DFT results

formula	space group	system	method	average outward breathing displacement of the defect's nearest neighbours [Å]	largest displacement magnitude among host-lattice atoms [Å]
AgPd2Zn	No. 225	neutral Pd-on-Ag antisite defect (PdAg), 32 atoms per supercell	r²SCAN	-0.008	0.033
C2N3Nb3V2	No. 156	neutral Nb monovacancy (v_Nb) (site 3 of 3), 40 atoms per supercell	r²SCAN	0.099	0.135
K3NaCu2As2	Pm	neutral As vacancy (9-fold site), 32-atom cell	r²SCAN	-0.064	0.440
SbSe2Tl	No. 1	neutral Sb-on-Tl antisite defect (SbTl) (site 1 of 2), 32 atoms per supercell	GGA-PBEsol	-0.089	0.218
Zr2NiAl8	P4/mmm	neutral Al vacancy (site 3 of 3), 44-atom cell	r²SCAN	-0.042	0.258
CaGeTa	No. 129	neutral Ta monovacancy (VTa), 24 atoms per supercell	r²SCAN	-0.018	0.071
InLa2Pd4Si3	No. 115	neutral La monovacancy (VLa), 30 atoms per supercell	r²SCAN	-0.028	0.172
ordered W1.5Mo1.5Al	No. 155	neutral Al-on-Mo antisite defect (AlMo), 32 atoms per supercell	r²SCAN	-0.001	0.027